When the (110) surface of VMoNi4 (C2/m) (4.9 Å film) is calculated with PBE, the mean NN distance is 2.409 angstrom, the film thickness (nucleus to nucleus) is 3.832 angstrom and the minimum interatomic distance is 2.381 angstrom.
We ran r²SCAN+D3(BJ) on a nanosheet of GaIn3Se3S (Cm) (2 layers) and found that its mean NN distance is 2.536 angstrom, its geometric thickness (center to center of the outermost atoms) is 13.69 angstrom and its avg. interlayer spacing is 8.349 angstrom.
When the (100) surface of MgZnO2 (C2/m) (6.4 Å film) is calculated with PBE, the mean NN distance is 2.122 angstrom, the film thickness (nucleus to nucleus) is 4.369 angstrom and the minimum interatomic distance is 2.077 angstrom.
When a (111)-oriented surface of Cd3Pd (Pm-3m) (9.6 Å film) is calculated with PBEsol, the mean NN distance is 2.829 angstrom, the film thickness (nucleus to nucleus) is 7.598 angstrom and the minimum interatomic distance is 2.771 angstrom.
When a (001)-oriented surface of NiCo (Fd-3m) (6.9 Å film) is calculated with PBEsol, the mean NN distance is 2.390 angstrom, the film thickness (nucleus to nucleus) is 5.117 angstrom and the minimum interatomic distance is 2.380 angstrom.
When a (11-20)-oriented surface of SnPbSeTe (R3m) (6.6 Å film) is calculated with r2SCAN, the mean NN distance is 2.798 angstrom, the film thickness (nucleus to nucleus) is 4.558 angstrom and the minimum interatomic distance is 2.534 angstrom.
We ran PBEsol on a (101)-oriented surface of Mn2LaGe2 (I4/mmm) (7.5 Å film) and found that its mean NN distance is 2.505 angstrom, its film thickness (nucleus to nucleus) is 6.360 angstrom and its minimum interatomic distance is 2.350 angstrom.
When a (11-20)-oriented surface of SnCSi6 (R3m) (11.2 Å film) is calculated with PBEsol, the mean NN distance is 2.127 angstrom, the film thickness (nucleus to nucleus) is 9.502 angstrom and the minimum interatomic distance is 1.907 angstrom.
When a nanosheet of MoZrS4 (Pmmn) (2 layers) is calculated with PBE+D3(BJ), the mean NN distance is 2.446 angstrom, the geometric thickness (center to center of the outermost atoms) is 9.155 angstrom and the avg. interlayer spacing is 5.949 angstrom.
We ran PBEsol on a (001)-oriented surface of MoW2Si6 (C222) (19.8 Å film) and found that its mean NN distance is 2.517 angstrom, its film thickness (nucleus to nucleus) is 17.70 angstrom and its minimum interatomic distance is 2.429 angstrom.
We ran PBE on a (11-20)-oriented surface of AlGa2As2Sb (P3m1) (8.4 Å film) and found that its mean NN distance is 2.509 angstrom, its film thickness (nucleus to nucleus) is 7.276 angstrom and its minimum interatomic distance is 2.453 angstrom.
When a sheet of CrBr2 (C2/m) (2 layers) is calculated with PBE+D3(BJ) (remark: not the ground state), the mean NN distance is 2.528 angstrom, the geometric thickness (center to center of the outermost atoms) is 9.206 angstrom and the avg. interlayer spacing is 6.170 angstrom.
We ran PBEsol on a (11-20)-oriented surface of HgCdSeTe (R3m) (4.5 Å film) and found that its mean NN distance is 2.626 angstrom, its film thickness (nucleus to nucleus) is 2.953 angstrom and its minimum interatomic distance is 2.579 angstrom.
We ran PBEsol on a (11-20)-oriented surface of MoSnSrO6 (P312) (8.0 Å film) and found that its mean NN distance is 1.933 angstrom, its film thickness (nucleus to nucleus) is 7.494 angstrom and its minimum interatomic distance is 1.710 angstrom.
When a (110)-oriented surface of sphalerite-type CdSe (4.3 Å film) is calculated with r2SCAN, the mean NN distance is 2.580 angstrom, the film thickness (nucleus to nucleus) is 2.599 angstrom and the minimum interatomic distance is 2.580 angstrom.
We ran PBEsol on the (10-10) surface of hcp Pb (P63/mmc) (12.0 Å film) and found that its mean NN distance is 3.347 angstrom, its film thickness (nucleus to nucleus) is 9.328 angstrom and its minimum interatomic distance is 3.296 angstrom.
When the (10-10) surface of hcp Sc (P63/mmc) (14.4 Å film) is calculated with PBE, the mean NN distance is 3.169 angstrom, the film thickness (nucleus to nucleus) is 12.28 angstrom and the minimum interatomic distance is 3.111 angstrom.
We ran rev-vdW-DF2 on a nanosheet of MoSeTe (P-3m1) (3 layers) and found that its mean NN distance is 2.610 angstrom, its geometric thickness (center to center of the outermost atoms) is 17.07 angstrom and its avg. interlayer spacing is 6.786 angstrom.
When a (11-20)-oriented surface of ordered Mg0.5Zn0.5Se (P3m1) (4.1 Å film) is calculated with PBE, the mean NN distance is 2.443 angstrom, the film thickness (nucleus to nucleus) is 2.548 angstrom and the minimum interatomic distance is 2.397 angstrom.
When the (001) surface of CoAs2 (P21/c) (5.3 Å film) is calculated with PBEsol, the mean NN distance is 2.245 angstrom, the film thickness (nucleus to nucleus) is 3.123 angstrom and the minimum interatomic distance is 2.220 angstrom.
When a nanosheet of Ge2BiSb3Te8 (Pm) (1 layer) is calculated with rev-vdW-DF2, the mean NN distance is 2.974 angstrom, the geometric thickness (center to center of the outermost atoms) is 11.24 angstrom, the lattice constant a is 4.255 angstrom and the unit cell dimension b is 7.369 angstrom.
When a (001)-oriented surface of TiO2-B (12.5 Å film) is calculated with PBEsol, the mean NN distance is 1.848 angstrom, the film thickness (nucleus to nucleus) is 10.86 angstrom and the minimum interatomic distance is 1.773 angstrom.
We ran PBEsol on a (11-20)-oriented surface of Mg3P2 (P-3m1) (8.3 Å film) and found that its mean NN distance is 2.544 angstrom, its film thickness (nucleus to nucleus) is 6.382 angstrom and its minimum interatomic distance is 2.502 angstrom.
We ran PBEsol on a (001)-oriented surface of ordered Ge0.5Si0.5O2 (P-421m) (5.6 Å film) and found that its mean NN distance is 1.702 angstrom, its film thickness (nucleus to nucleus) is 5.776 angstrom and its minimum interatomic distance is 1.680 angstrom.
When a (0001)-oriented surface of Sn3Pt2 (P63/mmc) (13.0 Å film) is calculated with PBEsol, the mean NN distance is 2.719 angstrom, the film thickness (nucleus to nucleus) is 11.08 angstrom and the minimum interatomic distance is 2.677 angstrom.
We ran rev-vdW-DF2 on a nanosheet of ordered MoSe0.5Te1.5 (Pmn21) (2 layers) and found that its mean NN distance is 2.639 angstrom, its geometric thickness (center to center of the outermost atoms) is 10.69 angstrom and its avg. interlayer spacing is 6.979 angstrom.
When a (10-11)-oriented surface of trigonal Te (16.0 Å film) is calculated with PBEsol, the mean NN distance is 2.904 angstrom, the film thickness (nucleus to nucleus) is 12.36 angstrom and the minimum interatomic distance is 2.852 angstrom.
We ran PBEsol on a (010)-oriented surface of NiPdGe2 (Pmc21) (18.0 Å film) and found that its mean NN distance is 2.394 angstrom, its film thickness (nucleus to nucleus) is 16.70 angstrom and its minimum interatomic distance is 2.345 angstrom.
We ran LDA on a (010)-oriented surface of AlIn2PAs2 (Cm) (4.1 Å film) and found that its mean NN distance is 2.403 angstrom, its film thickness (nucleus to nucleus) is 2.767 angstrom and its minimum interatomic distance is 2.317 angstrom.
When a nanosheet of Sn2GeSe6 (C2/m) (2 layers) is calculated with PBE+D3(BJ), the mean NN distance is 2.644 angstrom, the geometric thickness (center to center of the outermost atoms) is 9.263 angstrom and the avg. interlayer spacing is 5.978 angstrom.
We ran PBE on the (100) surface of rutile VO2 (P42/mnm) (9.2 Å film) and found that its mean NN distance is 1.843 angstrom, its film thickness (nucleus to nucleus) is 8.846 angstrom and its minimum interatomic distance is 1.757 angstrom.
We ran PBE on a (11-20)-oriented surface of MoHfN2 (P-6m2) (7.3 Å film) and found that its mean NN distance is 2.053 angstrom, its film thickness (nucleus to nucleus) is 6.125 angstrom and its minimum interatomic distance is 2.014 angstrom.